* ionizing collision of an electron with a free VOCl2 molecule producing VOCl + Cl⁺ + 2e: PBE0-D3(BJ)//ωB97X-D3(BJ) (remark: not checked against measurements) thermodynamic threshold energy at 0 K 16.98 eV
* F⁻ production by DEA to gas-phase (COF)2 with OCFCO as the neutral fragment, parent molecule: oxalyl fluoride: r2SCAN-D4//ωB97X-D3(BJ) (remark: not checked against measurements) thermodynamic threshold energy at 0 K 1.57 eV
* gas-phase dissociative ionization e⁻ + GaH2(OtBu) → GaH2⁺ + OtBu + 2 e⁻: CCSD(T)//ωB97X-D3(BJ) (remark: not checked against measurements) thermodynamic threshold energy at 0 K 11.23 eV
* gas-phase dissociative ionization e⁻ + SeH(SMe) → SeH⁺ + SMe + 2 e⁻: B2GP-PLYP-D3(BJ)//ωB97X-D3(BJ) (remark: not checked against measurements) thermodynamic threshold energy at 0 K 12.00 eV
* gas-phase dissociative electron attachment e⁻ + SiH3(NEt2) → SiH3⁻ + NEt2: PBE0-D3(BJ)//ωB97X-D3(BJ) (remark: not checked against measurements) thermodynamic threshold energy at 0 K 2.23 eV
* gas-phase dissociative electron attachment e⁻ + Si(allyl)Me3 → SiMe3 + allyl⁻: PBE0-D3(BJ)//ωB97X-D3(BJ) (remark: not checked against measurements) thermodynamic threshold energy at 0 K 2.68 eV
* the gas-phase dissociative electron attachment e⁻ + TaCl5(OH2) → TaCl5⁻ + H2O: r2SCAN-D4//ωB97X-D3(BJ) (remark: not checked against measurements) thermodynamic threshold energy at 0 K -1.63 eV
* ion-pair production in the gas phase (e + CrO2F → CrO2⁺ + F⁻ + e): CCSD(T)//ωB97X-D3(BJ) (remark: not checked against measurements; some of this molecule's thresholds have a large triples correction; spin-contaminated) thermodynamic threshold energy at 0 K 11.07 eV
* gas-phase dissociative ionization e⁻ + Rh(allyl)(CO) → Rh(allyl) + CO⁺ + 2 e⁻: ωB97M-V//ωB97X-D3(BJ) (remark: not checked against measurements) thermodynamic threshold energy at 0 K 16.02 eV
* the gas-phase dissociative electron attachment e⁻ + SiMe3(CH2tBu) → SiMe3⁻ + CH2tBu: B2GP-PLYP-D3(BJ)//ωB97X-D3(BJ) (remark: not checked against measurements) thermodynamic threshold energy at 0 K 2.92 eV
* gas-phase ion-pair formation e⁻ + SeMe(NCO) → Se(NCO)⁻ + CH3⁺ + e⁻: CCSD(T)//ωB97X-D3(BJ) (remark: not checked against measurements) thermodynamic threshold energy at 0 K 9.78 eV
* the gas-phase dissociative electron attachment e⁻ + WOCl4(PMe3) → WCl4(PMe3) + O⁻: PBE0-D3(BJ)//ωB97X-D3(BJ) (remark: not checked against measurements) thermodynamic threshold energy at 0 K 3.98 eV
* polar dissociation of gaseous ZnCl(OAc) under electron impact (negative ion: ZnCl⁻, positive ion: rearranged OAc⁺): PBE0-D3(BJ)//ωB97X-D3(BJ) (remark: not checked against measurements) thermodynamic threshold energy at 0 K 9.95 eV
* gas-phase dissociative attachment (e + AlCl2(AsH3) → AsH3 + AlCl2⁻): PBE0-D3(BJ)//ωB97X-D3(BJ) (remark: not checked against measurements) thermodynamic threshold energy at 0 K -1.74 eV
* gas-phase dissociative ionization e⁻ + RhCp(CO)(PMe3) → Rh(CO)(PMe3) + Cp⁺ + 2 e⁻: PBE0-D3(BJ)//ωB97X-D3(BJ) (remark: not checked against measurements) thermodynamic threshold energy at 0 K 11.93 eV
* e + NbCl5(CO) → Cl + NbCl4(CO)+ + 2e (dissociative ionization, gas phase): ωB97M-V//ωB97X-D3(BJ) (remark: not checked against measurements) thermodynamic threshold energy at 0 K 10.62 eV
* ionizing collision of an electron with a free Si(SiH3)Cl molecule producing Si(SiH3) + Cl⁺ + 2e: PBE0-D3(BJ)//ωB97X-D3(BJ) (remark: not checked against measurements) thermodynamic threshold energy at 0 K 17.25 eV
* e + RhI(CO)3 → CO + RhI(CO)2+ + 2e (dissociative ionization, gas phase): ωB97M-V//ωB97X-D3(BJ) (remark: not checked against measurements) thermodynamic threshold energy at 0 K 10.13 eV
* gas-phase ion-pair formation e⁻ + ZrCpCl → ZrCp⁺ + Cl⁻ + e⁻: ωB97M-V//ωB97X-D3(BJ) (remark: not checked against measurements) thermodynamic threshold energy at 0 K 7.39 eV
* gas-phase ion-pair formation e⁻ + SiMe(vinyl) → Si(vinyl)⁺ + CH3⁻ + e⁻: r2SCAN-D4//ωB97X-D3(BJ) (remark: not checked against measurements) thermodynamic threshold energy at 0 K 9.93 eV
* gas-phase dissociative ionization e⁻ + TaCl4(OEt) → TaCl3(OEt) + Cl⁺ + 2 e⁻: ωB97M-V//ωB97X-D3(BJ) (remark: not checked against measurements) thermodynamic threshold energy at 0 K 16.81 eV
* gas-phase dissociative ionization e⁻ + TiCp(OH) → Ti(OH)⁺ + Cp + 2 e⁻: PBE0-D3(BJ)//ωB97X-D3(BJ) (remark: not checked against measurements; an electronic state is unsure) thermodynamic threshold energy at 0 K 10.88 eV
* the gas-phase ion-pair formation e⁻ + TaO2Cl → TaOCl⁺ + O⁻ + e⁻: ωB97M-V//ωB97X-D3(BJ) (remark: not checked against measurements) thermodynamic threshold energy at 0 K 13.36 eV
* e + InClBr2 → Br + InClBr+ + 2e (dissociative ionization, gas phase): PBE0-D3(BJ)//ωB97X-D3(BJ) (remark: not checked against measurements) thermodynamic threshold energy at 0 K 11.10 eV
* the gas-phase dissociative ionization e⁻ + VI2 → VI⁺ + I + 2 e⁻: ωB97M-V//ωB97X-D3(BJ) (remark: not checked against measurements; includes a large, rough spin-orbit shift) thermodynamic threshold energy at 0 K 10.47 eV
* gas-phase dissociative electron attachment e⁻ + SiMe3(OtBu) → SiMe3⁻ + OtBu: B2GP-PLYP-D3(BJ)//ωB97X-D3(BJ) (remark: not checked against measurements) thermodynamic threshold energy at 0 K 4.31 eV
* ion-pair production in the gas phase (e + GaCl(NH2) → Ga(NH2)⁺ + Cl⁻ + e): ωB97M-V//ωB97X-D3(BJ) (remark: not checked against measurements) thermodynamic threshold energy at 0 K 7.30 eV
* EI fragmentation pathway WH + e⁻ → W⁺ + H + 2e⁻ (gas phase): B2GP-PLYP-D3(BJ)//ωB97X-D3(BJ) (remark: not checked against measurements; includes a large, rough spin-orbit shift) thermodynamic threshold energy at 0 K 10.38 eV
* the gas-phase dissociative electron attachment e⁻ + Mo(CF3)F5 → Mo(CF3)F4 + F⁻: ωB97M-V//ωB97X-D3(BJ) (remark: not checked against measurements) thermodynamic threshold energy at 0 K -0.01 eV
* the gas-phase dissociative ionization e⁻ + TaH2Cl → TaH2 + Cl⁺ + 2 e⁻: PBE0-D3(BJ)//ωB97X-D3(BJ) (remark: not checked against measurements; a ground state's spin is unsure) thermodynamic threshold energy at 0 K 18.16 eV
* gas-phase dissociative ionization e⁻ + iPr-fmd → (CH3)2CHNCH + NiPr⁺ (rearranged) + 2 e⁻, parent molecule: the neutral radical of the N,N'-diisopropylformamidinato ligand: B2GP-PLYP-D3(BJ)//ωB97X-D3(BJ) (remark: not checked against measurements) thermodynamic threshold energy at 0 K 9.88 eV
* dissociative electron attachment to gas-phase SO2Br yielding SO2⁻ + Br: ωB97M-V//ωB97X-D3(BJ) (remark: not checked against measurements) thermodynamic threshold energy at 0 K -1.26 eV